Relaxed structures from a DFT study of interstitial W at the Frank partial of vacancy type in Si (Fd-3m)

They can include metastable forms and reference structures, such as a clean host or a free molecule. Learned potentials proposed many of the starting structures, and made any amorphous part.

The defect in the dipole's cell (Si616W, charge -2), relaxed in r2SCAN:
617
Lattice="21.269 -20.057 -2.2998 19.0102 20.057 1.6686 0 0 15.3992" pbc="T T T"
Si 34.024 -6.124 -0.571
Si 34.054 -3.749 -0.599
Si 36.261 -2.813 -0.592
Si 31.836 -7.101 -0.533
Si 29.494 -3.371 -0.53
Si 22.958 -13.406 -0.35
Si 22.993 -11.059 -0.358
Si 29.69 -10.631 -0.437
Si 25.219 -10.203 -0.387
Si 25.252 -7.856 -0.389
Si 20.743 -7.283 -0.356
Si 27.432 -6.892 -0.426
Si 20.753 -4.973 -0.357
Si 27.432 -4.549 -0.419
Si 22.959 -4.197 -0.371
Si 18.628 -1.14 -0.383
Si 18.39 -17.293 -0.323
Si 20.665 -16.54 -0.33
Si 20.702 -14.19 -0.329
Si 16.173 -13.286 -0.294
Si 16.194 -10.927 -0.287
Si 18.475 -10.322 -0.322
Si 18.502 -8.004 -0.333
Si 14.013 -6.862 -0.287
Si 14.036 -4.532 -0.325
Si 16.345 -4.163 -0.344
Si 22.888 -1.904 -0.342
Si 25.029 -1.093 -0.325
Si 11.742 -9.679 -0.185
Si 11.719 -7.298 -0.155
Si 25.019 1.178 -0.212
Si 27.357 1.347 -0.155
Si 7.333 -6.028 -0.074
Si 7.37 -3.619 -0.032
Si 9.645 -2.878 -0.04
Si 0.535 0.382 0.041
Si 30.581 1.364 0.006
Si 2.787 -0.384 0.059
Si 7.293 0.436 0.142
Si 9.532 -0.351 0.252
Si 13.192 -1.365 1.273
Si 33.299 -0.672 1.324
Si 31.038 -0.475 1.289
Si 39.676 -0.388 1.335
Si 37.428 0.376 1.323
Si 30.52 3.362 1.281
Si 30.718 -6.393 1.418
Si 30.732 -3.99 1.388
Si 32.995 -3.046 1.371
Si 15.473 -1.141 1.425
Si 32.864 3.723 1.368
Si 32.914 6.132 1.414
Si 26.34 -13.278 1.549
Si 26.371 -10.907 1.535
Si 28.556 -9.919 1.499
Si 28.596 -7.539 1.493
Si 24.112 -7.154 1.543
Si 26.313 -3.887 1.536
Si 19.67 -1.917 1.538
Si 15.444 1.123 1.523
Si 28.51 7.471 1.518
Si 28.487 9.829 1.543
Si 21.822 -17.296 1.594
Si 24.083 -16.501 1.584
Si 17.284 -14.127 1.625
Si 24.108 -14.14 1.573
Si 19.563 -13.43 1.602
Si 19.6 -11.089 1.599
Si 21.854 -10.326 1.572
Si 15.096 -10.077 1.647
Si 21.885 -7.991 1.568
Si 15.102 -7.734 1.632
Si 17.394 -7.232 1.594
Si 17.426 -4.935 1.58
Si 24.123 -4.823 1.554
Si 19.649 -4.223 1.569
Si 12.96 -3.646 1.598
Si 26.162 -1.577 1.647
Si 21.826 -1.152 1.575
Si 21.78 1.149 1.631
Si 17.556 1.939 1.59
Si 23.95 4.184 1.633
Si 26.245 4.579 1.605
Si 26.247 6.922 1.597
Si 21.771 8.039 1.647
Si 24.058 10.993 1.619
Si 24.071 13.354 1.634
Si 12.819 -10.619 1.721
Si 23.941 1.903 1.689
Si 17.358 4.215 1.674
Si 12.762 4.401 1.742
Si 19.556 4.998 1.657
Si 19.536 7.305 1.674
Si 14.976 7.783 1.718
Si 15.005 10.141 1.726
Si 21.78 10.359 1.653
Si 17.229 11.029 1.695
Si 17.255 13.381 1.7
Si 19.509 14.181 1.675
Si 19.535 16.532 1.687
Si 21.808 17.29 1.675
Si 8.389 -6.956 1.839
Si 10.642 -6.348 1.796
Si 10.652 -3.934 1.844
Si 12.785 6.776 1.76
Si 10.542 10.559 1.783
Si 3.951 -3.546 1.924
Si 6.222 -2.791 1.909
Si 27.837 0.097 1.919
Si 10.678 3.13 1.94
Si 6.202 3.647 1.946
Si 6.212 6.036 1.92
Si 8.394 7.028 1.887
Si 6.17 -0.383 2.042
Si 3.928 0.403 1.996
Si 3.962 2.793 1.958
Si 10.557 0.668 2.235
Si 29.697 -0.865 3.097
Si 12.609 -0.122 3.139
Si 31.851 -7.119 3.339
Si 34.035 -6.131 3.317
Si 34.069 -3.754 3.32
Si 29.554 -3.286 3.322
Si 36.274 -2.814 3.274
Si 36.352 -0.412 3.278
Si 34.138 0.379 3.255
Si 33.979 2.812 3.278
Si 36.254 3.559 3.276
Si 29.693 -10.632 3.42
Si 27.453 -6.855 3.429
Si 27.473 -4.493 3.449
Si 16.486 -1.898 3.364
Si 14.228 1.576 3.439
Si 29.571 4.083 3.357
Si 29.589 6.479 3.407
Si 31.848 7.051 3.361
Si 18.395 -17.285 3.536
Si 20.67 -16.533 3.523
Si 20.706 -14.183 3.524
Si 22.963 -13.399 3.502
Si 23 -11.049 3.494
Si 18.458 -10.343 3.529
Si 25.229 -10.188 3.465
Si 18.486 -8.023 3.518
Si 25.264 -7.833 3.464
Si 20.726 -7.302 3.496
Si 20.73 -4.994 3.495
Si 14.035 -4.536 3.523
Si 16.344 -4.165 3.503
Si 22.932 -4.222 3.484
Si 22.803 -1.936 3.521
Si 18.637 -1.142 3.453
Si 18.588 1.157 3.505
Si 20.737 1.927 3.548
Si 27.291 3.687 3.543
Si 25.158 7.783 3.53
Si 25.15 10.131 3.532
Si 27.414 10.725 3.481
Si 16.153 -13.324 3.56
Si 16.175 -10.958 3.565
Si 14.009 -6.869 3.561
Si 24.921 -1.124 3.558
Si 13.967 3.856 3.64
Si 20.655 4.233 3.574
Si 16.158 4.804 3.61
Si 22.868 4.956 3.56
Si 16.146 7.13 3.634
Si 22.875 7.258 3.565
Si 18.369 7.985 3.603
Si 18.382 10.318 3.614
Si 20.633 11.098 3.583
Si 20.657 13.437 3.594
Si 16.112 14.117 3.634
Si 22.932 14.149 3.567
Si 16.133 16.482 3.634
Si 18.387 17.291 3.62
Si 11.74 -9.693 3.664
Si 11.716 -7.307 3.693
Si 24.899 1.144 3.656
Si 11.649 7.465 3.701
Si 11.683 9.85 3.702
Si 13.866 10.849 3.663
Si 13.892 13.22 3.663
Si 7.33 -6.019 3.774
Si 7.368 -3.612 3.817
Si 9.645 -2.875 3.81
Si 27.186 1.37 3.784
Si 9.539 6.301 3.811
Si 2.792 -0.383 3.914
Si 0.543 0.384 3.901
Si 7.343 2.868 3.875
Si 9.531 3.875 3.86
Si 7.292 0.437 3.994
Si 9.532 -0.349 4.103
Si 30.72 0.326 4.982
Si 13.2 -1.366 5.12
Si 32.955 -0.459 5.11
Si 30.726 -3.961 5.239
Si 32.895 -2.909 5.196
Si 39.693 -0.388 5.203
Si 37.455 0.385 5.207
Si 30.581 2.913 5.206
Si 32.853 3.646 5.23
Si 28.596 -7.526 5.347
Si 30.714 -6.378 5.264
Si 15.483 -1.141 5.27
Si 32.887 6.076 5.268
Si 21.82 -17.295 5.45
Si 24.082 -16.499 5.436
Si 24.109 -14.138 5.425
Si 26.341 -13.275 5.4
Si 26.373 -10.901 5.387
Si 21.852 -10.326 5.423
Si 28.557 -9.912 5.351
Si 21.882 -7.993 5.418
Si 17.385 -7.241 5.445
Si 24.109 -7.151 5.395
Si 17.417 -4.943 5.43
Si 24.114 -4.822 5.406
Si 19.637 -4.23 5.422
Si 26.302 -3.877 5.388
Si 12.96 -3.647 5.446
Si 19.637 -1.924 5.395
Si 21.783 -1.156 5.443
Si 15.448 1.123 5.361
Si 17.559 1.937 5.423
Si 26.246 6.915 5.448
Si 28.526 7.405 5.351
Si 28.494 9.786 5.38
Si 17.278 -14.133 5.482
Si 19.558 -13.433 5.454
Si 19.596 -11.092 5.45
Si 15.086 -10.091 5.497
Si 15.093 -7.745 5.481
Si 26.09 -1.577 5.511
Si 21.734 1.145 5.49
Si 17.357 4.213 5.52
Si 23.938 4.183 5.487
Si 26.235 4.576 5.474
Si 19.553 4.996 5.502
Si 19.534 7.304 5.519
Si 21.768 8.039 5.492
Si 21.778 10.359 5.499
Si 17.23 11.027 5.547
Si 24.055 10.994 5.462
Si 24.07 13.355 5.481
Si 19.51 14.181 5.527
Si 19.537 16.532 5.541
Si 21.809 17.291 5.527
Si 12.811 -10.636 5.57
Si 10.642 -6.349 5.642
Si 23.882 1.905 5.565
Si 12.764 4.4 5.593
Si 12.786 6.775 5.613
Si 14.978 7.781 5.571
Si 15.006 10.138 5.583
Si 10.551 10.546 5.645
Si 17.257 13.38 5.554
Si 8.389 -6.956 5.675
Si 10.653 -3.935 5.691
Si 8.396 7.026 5.741
Si 3.951 -3.547 5.776
Si 6.22 -2.787 5.759
Si 27.706 0.131 5.813
Si 3.961 2.794 5.81
Si 10.68 3.13 5.79
Si 6.202 3.647 5.798
Si 6.213 6.036 5.772
Si 6.168 -0.381 5.895
Si 3.925 0.404 5.854
Si 10.565 0.669 6.084
Si 29.695 -0.683 6.86
Si 12.619 -0.12 6.987
Si 34.014 -6.073 7.146
Si 34.013 -3.67 7.14
Si 29.577 -3.164 7.131
Si 36.247 -2.802 7.115
Si 36.267 -0.404 7.101
Si 34.02 0.386 7.08
Si 36.25 3.556 7.137
Si 31.843 -7.094 7.189
Si 16.479 -1.899 7.22
Si 33.976 2.807 7.155
Si 29.598 3.983 7.195
Si 29.591 6.415 7.237
Si 31.838 7.028 7.211
Si 23.001 -11.045 7.344
Si 29.695 -10.626 7.269
Si 25.232 -10.176 7.315
Si 25.273 -7.817 7.312
Si 20.722 -7.305 7.346
Si 27.464 -6.817 7.278
Si 20.725 -4.998 7.346
Si 27.497 -4.438 7.291
Si 22.925 -4.224 7.339
Si 18.628 -1.143 7.318
Si 14.244 1.575 7.288
Si 27.414 10.724 7.306
Si 18.379 -17.289 7.397
Si 20.661 -16.537 7.377
Si 20.702 -14.186 7.376
Si 22.961 -13.397 7.352
Si 16.142 -13.328 7.415
Si 16.171 -10.962 7.416
Si 18.454 -10.346 7.379
Si 18.482 -8.026 7.368
Si 14.007 -6.869 7.41
Si 14.032 -4.537 7.372
Si 16.34 -4.166 7.354
Si 22.773 -1.941 7.382
Si 24.882 -1.126 7.435
Si 18.553 1.156 7.354
Si 20.691 1.929 7.398
Si 27.296 3.681 7.399
Si 20.645 4.235 7.423
Si 22.856 4.962 7.41
Si 22.869 7.263 7.41
Si 25.151 7.795 7.371
Si 25.148 10.138 7.375
Si 20.634 11.096 7.433
Si 20.657 13.436 7.446
Si 22.933 14.147 7.417
Si 11.738 -9.692 7.509
Si 11.715 -7.307 7.541
Si 24.844 1.142 7.525
Si 13.97 3.852 7.49
Si 16.161 4.8 7.46
Si 16.149 7.125 7.485
Si 18.372 7.983 7.454
Si 18.384 10.316 7.465
Si 13.871 10.842 7.525
Si 13.901 13.211 7.535
Si 16.117 14.116 7.49
Si 16.139 16.482 7.497
Si 18.392 17.291 7.477
Si 7.331 -6.018 7.614
Si 11.652 7.46 7.556
Si 11.689 9.843 7.563
Si 7.37 -3.612 7.662
Si 9.647 -2.876 7.658
Si 27.118 1.38 7.687
Si 7.345 2.867 7.725
Si 9.532 3.873 7.711
Si 9.541 6.298 7.664
Si 2.789 -0.384 7.775
Si 0.537 0.385 7.77
Si 7.297 0.436 7.843
Si 9.537 -0.35 7.95
Si 30.597 0.352 8.91
Si 13.197 -1.364 8.971
Si 32.862 -0.425 8.982
Si 39.635 -0.386 9.05
Si 30.696 -6.334 9.102
Si 30.691 -3.897 9.086
Si 32.865 -2.874 9.059
Si 15.477 -1.141 9.125
Si 37.365 0.38 9.057
Si 30.554 2.916 9.114
Si 32.828 3.644 9.097
Si 32.876 6.071 9.126
Si 26.341 -13.272 9.247
Si 26.373 -10.898 9.235
Si 28.555 -9.904 9.195
Si 28.596 -7.516 9.193
Si 24.112 -7.148 9.243
Si 26.315 -3.864 9.239
Si 15.45 1.123 9.221
Si 28.515 7.431 9.156
Si 28.488 9.801 9.2
Si 21.82 -17.297 9.296
Si 24.083 -16.499 9.284
Si 17.269 -14.139 9.334
Si 24.109 -14.138 9.273
Si 19.551 -13.436 9.303
Si 19.595 -11.094 9.299
Si 21.851 -10.326 9.272
Si 15.089 -10.079 9.346
Si 21.884 -7.992 9.266
Si 15.097 -7.736 9.33
Si 17.388 -7.236 9.295
Si 17.418 -4.939 9.28
Si 24.127 -4.818 9.252
Si 19.638 -4.227 9.273
Si 12.961 -3.645 9.296
Si 19.644 -1.922 9.259
Si 21.791 -1.153 9.316
Si 21.682 1.147 9.336
Si 17.562 1.936 9.29
Si 23.931 4.192 9.331
Si 26.225 4.609 9.305
Si 26.237 6.939 9.286
Si 21.77 8.038 9.343
Si 21.78 10.358 9.349
Si 24.057 10.992 9.312
Si 24.072 13.353 9.33
Si 12.814 -10.621 9.418
Si 26.112 -1.562 9.352
Si 23.812 1.918 9.407
Si 17.358 4.212 9.373
Si 12.767 4.394 9.443
Si 19.554 4.995 9.357
Si 19.536 7.302 9.371
Si 14.982 7.773 9.423
Si 15.012 10.13 9.437
Si 17.233 11.026 9.4
Si 17.259 13.38 9.41
Si 19.512 14.18 9.381
Si 19.538 16.531 9.398
Si 21.81 17.291 9.381
Si 8.387 -6.948 9.518
Si 10.642 -6.347 9.49
Si 10.653 -3.933 9.54
Si 12.79 6.767 9.464
Si 10.549 10.563 9.493
Si 3.955 -3.55 9.625
Si 6.225 -2.793 9.61
Si 10.681 3.127 9.64
Si 6.204 3.649 9.647
Si 6.215 6.039 9.622
Si 8.398 7.03 9.59
Si 6.178 -0.386 9.744
Si 27.745 0.136 9.654
Si 3.938 0.404 9.701
Si 3.965 2.794 9.66
Si 10.562 0.667 9.935
Si 12.614 -0.122 10.84
Si 29.698 -0.601 10.942
Si 31.834 -7.093 11.015
Si 34.006 -6.079 10.985
Si 34.002 -3.682 10.981
Si 29.544 -3.109 10.99
Si 36.229 -2.801 10.969
Si 36.181 -0.402 10.976
Si 33.883 0.365 10.999
Si 33.935 2.797 11.024
Si 36.222 3.544 10.995
Si 29.576 4.125 11.023
Si 29.692 -10.629 11.111
Si 27.455 -6.826 11.124
Si 27.516 -4.456 11.132
Si 16.479 -1.895 11.073
Si 14.238 1.573 11.142
Si 29.559 6.512 11.055
Si 31.828 7.05 11.059
Si 27.409 10.74 11.138
Si 18.384 -17.292 11.238
Si 20.661 -16.537 11.222
Si 20.702 -14.187 11.222
Si 22.96 -13.399 11.2
Si 23 -11.049 11.192
Si 18.464 -10.333 11.228
Si 25.228 -10.182 11.163
Si 18.493 -8.014 11.216
Si 25.272 -7.826 11.159
Si 20.732 -7.295 11.195
Si 20.736 -4.987 11.194
Si 14.036 -4.53 11.223
Si 16.345 -4.161 11.206
Si 22.938 -4.215 11.184
Si 22.834 -1.929 11.24
Si 18.627 -1.138 11.174
Si 18.569 1.16 11.224
Si 27.289 3.754 11.224
Si 25.154 7.792 11.228
Si 25.149 10.137 11.228
Si 16.151 -13.302 11.263
Si 16.183 -10.941 11.264
Si 14.012 -6.86 11.259
Si 24.955 -1.11 11.307
Si 24.798 1.16 11.341
Si 20.712 1.931 11.278
Si 13.97 3.851 11.343
Si 20.651 4.237 11.277
Si 16.162 4.796 11.312
Si 22.864 4.964 11.264
Si 16.153 7.12 11.336
Si 22.872 7.264 11.263
Si 18.374 7.981 11.305
Si 18.388 10.313 11.315
Si 20.638 11.094 11.284
Si 20.662 13.433 11.296
Si 16.106 14.125 11.336
Si 22.937 14.146 11.266
Si 16.117 16.492 11.342
Si 18.376 17.292 11.324
Si 11.739 -9.677 11.357
Si 11.72 -7.296 11.39
Si 27.046 1.47 11.429
Si 11.652 7.461 11.401
Si 11.688 9.845 11.405
Si 13.864 10.858 11.36
Si 13.885 13.235 11.363
Si 7.335 -6.029 11.471
Si 7.372 -3.619 11.516
Si 9.647 -2.878 11.51
Si 9.542 6.298 11.511
Si 2.789 -0.385 11.609
Si 0.537 0.383 11.594
Si 7.345 2.866 11.574
Si 9.533 3.873 11.559
Si 7.298 0.435 11.694
Si 9.536 -0.351 11.802
Si 13.193 -1.365 12.824
Si 30.693 -6.373 12.941
Si 30.687 -3.961 12.9
Si 32.869 -2.939 12.92
Si 32.667 -0.533 12.924
Si 39.662 -0.39 12.874
Si 37.409 0.377 12.867
Si 32.802 3.692 12.943
Si 28.553 -9.918 13.041
Si 28.589 -7.54 13.034
Si 15.473 -1.141 12.977
Si 30.453 3.182 12.981
Si 32.887 6.108 12.973
Si 28.495 7.507 12.984
Si 28.477 9.853 13.046
Si 21.821 -17.298 13.142
Si 24.082 -16.502 13.131
Si 24.107 -14.142 13.121
Si 26.339 -13.279 13.095
Si 19.599 -11.09 13.147
Si 26.37 -10.908 13.081
Si 21.854 -10.325 13.12
Si 21.89 -7.989 13.114
Si 17.401 -7.223 13.144
Si 24.117 -7.147 13.089
Si 17.43 -4.928 13.131
Si 24.136 -4.814 13.095
Si 19.651 -4.218 13.123
Si 26.324 -3.861 13.061
Si 12.96 -3.646 13.148
Si 19.659 -1.913 13.104
W 30.432 0.661 13.057
Si 15.446 1.122 13.074
Si 17.557 1.937 13.145
Si 17.276 -14.136 13.175
Si 19.555 -13.434 13.15
Si 15.107 -10.055 13.195
Si 15.109 -7.717 13.179
Si 26.303 -1.537 13.171
Si 21.809 -1.145 13.154
Si 27.966 0.244 13.238
Si 21.743 1.156 13.212
Si 17.359 4.213 13.226
Si 23.949 4.196 13.185
Si 26.245 4.6 13.176
Si 19.556 4.997 13.209
Si 26.242 6.939 13.152
Si 19.538 7.303 13.224
Si 21.773 8.038 13.197
Si 21.782 10.358 13.202
Si 17.232 11.026 13.244
Si 24.059 10.993 13.165
Si 24.073 13.353 13.182
Si 19.511 14.18 13.225
Si 19.536 16.53 13.238
Si 21.809 17.289 13.225
Si 12.834 -10.587 13.268
Si 10.643 -6.348 13.343
Si 23.892 1.919 13.293
Si 12.765 4.397 13.293
Si 12.788 6.771 13.311
Si 14.98 7.778 13.266
Si 15.009 10.135 13.273
Si 10.543 10.564 13.33
Si 17.258 13.38 13.25
Si 8.39 -6.957 13.383
Si 10.653 -3.935 13.392
Si 8.396 7.029 13.435
Si 3.952 -3.549 13.473
Si 6.224 -2.795 13.459
Si 3.929 0.402 13.545
Si 3.963 2.792 13.507
Si 10.679 3.129 13.49
Si 6.203 3.647 13.495
Si 6.213 6.037 13.469
Si 6.171 -0.386 13.591
Si 10.56 0.668 13.785
Si 30.17 -1.105 14.632
Si 12.611 -0.121 14.691
Si 34.033 0.336 14.722
Si 36.288 -0.413 14.783
Si 33.94 2.777 14.84
Si 36.223 3.544 14.831
Si 29.552 4.401 14.843
Si 16.48 -1.896 14.921
Si 29.548 6.7 14.917
Si 31.849 7.096 14.906
Si 14.233 1.575 14.993
Si 27.414 10.725 15.016
Si 18.571 1.158 15.072
Si 20.715 1.93 15.123
Si 27.346 3.706 15.089
Si 20.655 4.237 15.128
Si 22.869 4.962 15.113
Si 22.875 7.263 15.118
Si 25.156 7.798 15.083
Si 25.149 10.141 15.084
Si 20.636 11.095 15.134
Si 20.659 13.435 15.144
Si 22.935 14.146 15.117
Si 13.969 3.854 15.192
Si 16.159 4.803 15.161
Si 16.149 7.129 15.184
Si 11.648 7.466 15.248
Si 18.372 7.984 15.154
Si 11.682 9.851 15.248
Si 18.385 10.317 15.163
Si 13.865 10.848 15.202
Si 13.89 13.219 15.195
Si 16.109 14.118 15.178
Si 16.127 16.483 15.178
Si 18.382 17.289 15.165
Si 7.343 2.867 15.423
Si 9.53 3.875 15.408
Si 9.539 6.301 15.359
